Simulation summary

formula	space group	case	theory	result
Ag2HgSiTe4	I-42m	(001) surface	the study of adsorption in HSE06 (starting from r2SCAN+rVV10's structures)	HSE06-calculated carbon adsorption energy ΔE_C 5.22 eV
WNi2	Immm	(110) surface	the study of adsorption in HSE06 (starting from r2SCAN's structures)	HSE06-calculated carbon adsorption energy ΔE_C 2.091 eV; HSE06 adsorption energy of CH$_{3}$ 0.02 eV; HSE06 adsorption energy of C relative to that of CH$_{3}$ 2.07 eV
(001)-oriented MgPd$_{5}$Te surface	P4/mmm	-	the study of adsorption in HSE06 (starting from r2SCAN's structures)	HSE06-calculated carbon adsorption energy ΔE_C 1.805 eV; HSE06 adsorption energy of CH$_{3}$ 1.22 eV; HSE06 adsorption energy of C relative to that of CH$_{3}$ 0.59 eV
(110)-oriented Cu$_{3}$NbSe$_{2}$Te$_{2}$ surface	Cmm2	-	the study of adsorption in HSE06 (starting from r2SCAN+rVV10's structures)	HSE06-calculated carbon adsorption energy ΔE_C 4.86 eV
(100)-oriented Mg$_{2}$MnNb$_{2}$O$_{8}$ surface	C2/c	-	the study of adsorption in HSE06 (starting from r2SCAN's structures)	HSE06-calculated carbon adsorption energy ΔE_C 7.10 eV
(001)-oriented BaIr$_{2}$Zn$_{2}$ surface	I4/mmm	-	the study of adsorption in HSE06 (starting from r2SCAN's structures)	HSE06-calculated carbon adsorption energy ΔE_C 0.82 eV; HSE06-calculated oxygen adsorption energy ΔE_O -0.60 eV; HSE06 adsorption energy of C relative to that of O 1.416 eV